First-principles data

Pb2SiN2Cl2 (C2/m), at 4 GPa by DFT-LDA => volume 17.6 Å³ per atom